DFT results

* single gas-phase pair of neutral P and Mn atoms, lowest state found, head-on (180° c.m. scattering), c.m. energies: scalar-relativistic Hartree-Fock (remark: not checked against measurements) minimum interatomic separation R_min in a collision at 3 eV 1.816 Å, minimum interatomic separation R_min in a collision at 10 eV 1.525 Å, minimum interatomic separation R_min in a collision at 30 eV 1.200 Å, minimum interatomic separation R_min in a collision at 100 eV 0.912 Å, minimum interatomic separation R_min in a collision at 300 eV 0.689 Å, minimum interatomic separation R_min in a collision at 1000 eV 0.4585 Å
* single gas-phase pair of neutral Tl and Bi atoms, lowest state found, head-on (180° c.m. scattering), c.m. energies: scalar-relativistic ωB97M-V (remark: not checked against measurements; lacks spin-orbit coupling, which matters here) minimum interatomic separation R_min in a collision at 1 eV 2.258 Å, minimum interatomic separation R_min in a collision at 3 eV 2.111 Å, minimum interatomic separation R_min in a collision at 10 eV 1.869 Å, minimum interatomic separation R_min in a collision at 30 eV 1.621 Å, minimum interatomic separation R_min in a collision at 100 eV 1.339 Å
* single gas-phase pair of neutral V and Fe atoms, lowest state found, head-on (180° c.m. scattering), c.m. energies: scalar-relativistic PBE0 (remark: not checked against measurements) minimum interatomic separation R_min in a collision at 1000 eV 0.508 Å, minimum interatomic separation R_min in a collision at 3000 eV 0.3452 Å
* single gas-phase pair of neutral O and Na atoms, lowest state found, head-on (180° c.m. scattering), c.m. energies: scalar-relativistic PBE0 (remark: not checked against measurements) minimum interatomic separation R_min in a collision at 1000 eV 0.2924 Å, minimum interatomic separation R_min in a collision at 3000 eV 0.164 Å
* single gas-phase pair of neutral H and Ba atoms, lowest state found, head-on (180° c.m. scattering), c.m. energies: scalar-relativistic ωB97M-V (remark: not checked against measurements) minimum interatomic separation R_min in a collision at 1 eV 1.486 Å, minimum interatomic separation R_min in a collision at 3 eV 1.350 Å, minimum interatomic separation R_min in a collision at 10 eV 1.105 Å, minimum interatomic separation R_min in a collision at 30 eV 0.850 Å, minimum interatomic separation R_min in a collision at 100 eV 0.584 Å, minimum interatomic separation R_min in a collision at 300 eV 0.3748 Å
* single gas-phase pair of neutral Re and Hg atoms, lowest state found, head-on (180° c.m. scattering), c.m. energies: scalar-relativistic MP2 (remark: not checked against measurements; lacks spin-orbit coupling, which matters here) minimum interatomic separation R_min in a collision at 1 eV 2.413 Å, minimum interatomic separation R_min in a collision at 3 eV 2.163 Å, minimum interatomic separation R_min in a collision at 100 eV 1.275 Å
* single gas-phase pair of neutral Ti and Lu atoms, lowest state found, head-on (180° c.m. scattering), c.m. energies: scalar-relativistic PBE0 (remark: not checked against measurements) minimum interatomic separation R_min in a collision at 1 eV 1.939 Å, minimum interatomic separation R_min in a collision at 3 eV 1.768 Å, minimum interatomic separation R_min in a collision at 10 eV 1.545 Å, minimum interatomic separation R_min in a collision at 30 eV 1.316 Å, minimum interatomic separation R_min in a collision at 100 eV 1.052 Å, minimum interatomic separation R_min in a collision at 300 eV 0.831 Å
* single gas-phase pair of neutral B and Pt atoms, lowest state found, head-on (180° c.m. scattering), c.m. energies: scalar-relativistic Hartree-Fock (remark: not checked against measurements; lacks spin-orbit coupling, which matters here) minimum interatomic separation R_min in a collision at 1 eV 1.405 Å, minimum interatomic separation R_min in a collision at 3 eV 1.343 Å, minimum interatomic separation R_min in a collision at 10 eV 1.213 Å, minimum interatomic separation R_min in a collision at 30 eV 1.044 Å, minimum interatomic separation R_min in a collision at 100 eV 0.831 Å
* single gas-phase pair of neutral Cu and Rb atoms, lowest state found, head-on (180° c.m. scattering), c.m. energies: scalar-relativistic Hartree-Fock (remark: not checked against measurements) minimum interatomic separation R_min in a collision at 1 eV 2.399 Å, minimum interatomic separation R_min in a collision at 3 eV 2.005 Å, minimum interatomic separation R_min in a collision at 10 eV 1.609 Å, minimum interatomic separation R_min in a collision at 30 eV 1.316 Å, minimum interatomic separation R_min in a collision at 100 eV 1.029 Å, minimum interatomic separation R_min in a collision at 300 eV 0.806 Å
* an isolated pair of neutral Se and Rh atoms, lowest electronic state found, head-on collision, by centre-of-mass energy: scalar-relativistic CCSD(T) (remark: not checked against measurements) minimum interatomic separation R_min in a collision at 1000 eV 0.636 Å, minimum interatomic separation R_min in a collision at 3000 eV 0.459 Å
* single gas-phase pair of neutral Sc and Nb atoms, lowest state found, head-on (180° c.m. scattering), c.m. energies: scalar-relativistic r2SCAN (remark: not checked against measurements) minimum interatomic separation R_min in a collision at 1000 eV 0.572 Å, minimum interatomic separation R_min in a collision at 3000 eV 0.3924 Å
* single gas-phase pair of neutral Si and Sn atoms, lowest state found, head-on (180° c.m. scattering), c.m. energies: scalar-relativistic Hartree-Fock (remark: not checked against measurements) minimum interatomic separation R_min in a collision at 1000 eV 0.550 Å, minimum interatomic separation R_min in a collision at 3000 eV 0.3718 Å
* an isolated pair of neutral K and Ba atoms, lowest electronic state found, head-on collision, by centre-of-mass energy: scalar-relativistic LDA (remark: not checked against measurements) minimum interatomic separation R_min in a collision at 1 eV 2.700 Å, minimum interatomic separation R_min in a collision at 3 eV 2.280 Å, minimum interatomic separation R_min in a collision at 10 eV 1.881 Å, minimum interatomic separation R_min in a collision at 30 eV 1.530 Å, minimum interatomic separation R_min in a collision at 100 eV 1.170 Å, minimum interatomic separation R_min in a collision at 300 eV 0.872 Å
* an isolated pair of neutral Lu and Pt atoms, lowest electronic state found, head-on collision, by centre-of-mass energy: scalar-relativistic ωB97M-V (remark: not checked against measurements) minimum interatomic separation R_min in a collision at 300 eV 0.984 Å, minimum interatomic separation R_min in a collision at 1000 eV 0.760 Å, minimum interatomic separation R_min in a collision at 3000 eV 0.579 Å
* an isolated pair of neutral Ti and Sn atoms, lowest electronic state found, head-on collision, by centre-of-mass energy: scalar-relativistic MP2 (remark: not checked against measurements) minimum interatomic separation R_min in a collision at 1000 eV 0.607 Å, minimum interatomic separation R_min in a collision at 3000 eV 0.4205 Å
* single gas-phase pair of neutral Be and Mn atoms, lowest state found, head-on (180° c.m. scattering), c.m. energies: scalar-relativistic ωB97M-V (remark: not checked against measurements) minimum interatomic separation R_min in a collision at 1 eV 2.041 Å, minimum interatomic separation R_min in a collision at 3 eV 1.554 Å, minimum interatomic separation R_min in a collision at 10 eV 1.150 Å, minimum interatomic separation R_min in a collision at 30 eV 0.895 Å, minimum interatomic separation R_min in a collision at 100 eV 0.664 Å, minimum interatomic separation R_min in a collision at 300 eV 0.4627 Å
* single gas-phase pair of neutral Ni and Sr atoms, lowest state found, head-on (180° c.m. scattering), c.m. energies: scalar-relativistic ωB97M-V (remark: not checked against measurements) minimum interatomic separation R_min in a collision at 1 eV 1.844 Å, minimum interatomic separation R_min in a collision at 3 eV 1.684 Å, minimum interatomic separation R_min in a collision at 10 eV 1.470 Å, minimum interatomic separation R_min in a collision at 30 eV 1.257 Å, minimum interatomic separation R_min in a collision at 100 eV 1.010 Å, minimum interatomic separation R_min in a collision at 300 eV 0.801 Å
* single gas-phase pair of neutral Xe and Lu atoms, lowest state found, head-on (180° c.m. scattering), c.m. energies: scalar-relativistic PBE0 (remark: not checked against measurements) minimum interatomic separation R_min in a collision at 1000 eV 0.743 Å, minimum interatomic separation R_min in a collision at 3000 eV 0.548 Å
* an isolated pair of neutral Ni and Tl atoms, lowest electronic state found, head-on collision, by centre-of-mass energy: scalar-relativistic MP2 (remark: not checked against measurements) minimum interatomic separation R_min in a collision at 300 eV 0.896 Å
* an isolated pair of neutral I and Ba atoms, lowest electronic state found, head-on collision, by centre-of-mass energy: scalar-relativistic CCSD(T) (remark: not checked against measurements; less sure, as one determinant describes the pair poorly) minimum interatomic separation R_min in a collision at 1000 eV 0.755 Å
* single gas-phase pair of neutral Cl and Rb atoms, lowest state found, head-on (180° c.m. scattering), c.m. energies: scalar-relativistic Hartree-Fock (remark: not checked against measurements) minimum interatomic separation R_min in a collision at 1000 eV 0.535 Å, minimum interatomic separation R_min in a collision at 3000 eV 0.3587 Å
* single gas-phase pair of neutral In and Sn atoms, lowest state found, head-on (180° c.m. scattering), c.m. energies: scalar-relativistic PBE0 (remark: not checked against measurements) minimum interatomic separation R_min in a collision at 1000 eV 0.724 Å, minimum interatomic separation R_min in a collision at 3000 eV 0.524 Å
* single gas-phase pair of neutral N and Ge atoms, lowest state found, head-on (180° c.m. scattering), c.m. energies: scalar-relativistic Hartree-Fock (remark: not checked against measurements) minimum interatomic separation R_min in a collision at 1000 eV 0.3843 Å, minimum interatomic separation R_min in a collision at 3000 eV 0.2392 Å
* single gas-phase pair of neutral He and Sn atoms, lowest state found, head-on (180° c.m. scattering), c.m. energies: scalar-relativistic LDA (remark: not checked against measurements) minimum interatomic separation R_min in a collision at 1 eV 1.682 Å, minimum interatomic separation R_min in a collision at 3 eV 1.443 Å, minimum interatomic separation R_min in a collision at 10 eV 1.173 Å, minimum interatomic separation R_min in a collision at 30 eV 0.931 Å, minimum interatomic separation R_min in a collision at 100 eV 0.667 Å, minimum interatomic separation R_min in a collision at 300 eV 0.4553 Å
* single gas-phase pair of neutral Ba and Pt atoms, lowest state found, head-on (180° c.m. scattering), c.m. energies: scalar-relativistic PBE0 (remark: not checked against measurements; lacks spin-orbit coupling, which matters here) minimum interatomic separation R_min in a collision at 1 eV 1.872 Å, minimum interatomic separation R_min in a collision at 3 eV 1.816 Å, minimum interatomic separation R_min in a collision at 10 eV 1.685 Å, minimum interatomic separation R_min in a collision at 30 eV 1.503 Å, minimum interatomic separation R_min in a collision at 100 eV 1.258 Å
* single gas-phase pair of neutral Li and Pt atoms, lowest state found, head-on (180° c.m. scattering), c.m. energies: scalar-relativistic PBE0 (remark: not checked against measurements) minimum interatomic separation R_min in a collision at 300 eV 0.539 Å, minimum interatomic separation R_min in a collision at 1000 eV 0.3553 Å, minimum interatomic separation R_min in a collision at 3000 eV 0.2226 Å
* an isolated pair of neutral Mn and Ga atoms, lowest electronic state found, head-on collision, by centre-of-mass energy: scalar-relativistic CCSD(T) (remark: not checked against measurements) minimum interatomic separation R_min in a collision at 1 eV 2.059 Å, minimum interatomic separation R_min in a collision at 3 eV 1.808 Å, minimum interatomic separation R_min in a collision at 10 eV 1.523 Å, minimum interatomic separation R_min in a collision at 100 eV 0.991 Å, minimum interatomic separation R_min in a collision at 300 eV 0.755 Å, minimum interatomic separation R_min in a collision at 1000 eV 0.532 Å
* single gas-phase pair of neutral Cs and Pt atoms, lowest state found, head-on (180° c.m. scattering), c.m. energies: scalar-relativistic CCSD(T) (remark: not checked against measurements; lacks spin-orbit coupling, which matters here) minimum interatomic separation R_min in a collision at 1 eV 1.972 Å, minimum interatomic separation R_min in a collision at 3 eV 1.892 Å, minimum interatomic separation R_min in a collision at 10 eV 1.732 Å, minimum interatomic separation R_min in a collision at 30 eV 1.530 Å, minimum interatomic separation R_min in a collision at 100 eV 1.273 Å
* single gas-phase pair of neutral Be and Pb atoms, lowest state found, head-on (180° c.m. scattering), c.m. energies: scalar-relativistic ωB97M-V (remark: not checked against measurements; lacks spin-orbit coupling, which matters here) minimum interatomic separation R_min in a collision at 1 eV 1.843 Å, minimum interatomic separation R_min in a collision at 3 eV 1.685 Å, minimum interatomic separation R_min in a collision at 10 eV 1.426 Å, minimum interatomic separation R_min in a collision at 30 eV 1.140 Å, minimum interatomic separation R_min in a collision at 100 eV 0.850 Å
* single gas-phase pair of neutral Mn and Pt atoms, lowest state found, head-on (180° c.m. scattering), c.m. energies: scalar-relativistic PBE0 (remark: not checked against measurements) minimum interatomic separation R_min in a collision at 300 eV 0.859 Å, minimum interatomic separation R_min in a collision at 1000 eV 0.646 Å, minimum interatomic separation R_min in a collision at 3000 eV 0.4673 Å
* single gas-phase pair of neutral Be and Cd atoms, lowest state found, head-on (180° c.m. scattering), c.m. energies: scalar-relativistic MP2 (remark: not checked against measurements) minimum interatomic separation R_min in a collision at 3 eV 1.772 Å, minimum interatomic separation R_min in a collision at 10 eV 1.370 Å, minimum interatomic separation R_min in a collision at 30 eV 1.065 Å, minimum interatomic separation R_min in a collision at 300 eV 0.568 Å, minimum interatomic separation R_min in a collision at 1000 eV 0.3631 Å, minimum interatomic separation R_min in a collision at 3000 eV 0.2258 Å
* single gas-phase pair of neutral He and Lu atoms, lowest state found, head-on (180° c.m. scattering), c.m. energies: scalar-relativistic ωB97M-V (remark: not checked against measurements) minimum interatomic separation R_min in a collision at 1000 eV 0.2939 Å, minimum interatomic separation R_min in a collision at 3000 eV 0.1811 Å